Calculated properties

| Compound | Symmetry | Method | Result |
|---|---|---|---|
| MnSr2N3 | P-1, #2 | DFT-r2SCAN | compression modulus 94 GPa |
| Ag2YCa | P4/mmm, #123 | DFT-r2SCAN | electric field gradient (EFG) V_zz at calcium nuclei 0.92 ×10²¹ V/m²; η of the EFG at Ca 0.00; absolute value of eQV_zz/h at the calcium nucleus 0.911 MHz; highest Ca NQR frequency 0.195 MHz; electric field gradient (EFG) V_zz at yttrium nuclei -1.55 ×10²¹ V/m²; η of the EFG at Y 0.00 |
| ordered PtSe0.5S1.5 | C2/m, #12 | r2SCAN+rVV10 | electron effective mass 0.62 m_e |
| BaNiSe2O6 | C2/c, #15 | r2SCAN+U | mean net atomic charge of Ba from Bader analysis 1.70 e; mean net atomic charge of Ni from Bader analysis 1.30 e; mean net atomic charge of Se from Bader analysis 2.04 e; mean net atomic charge of O from Bader analysis -1.18 e |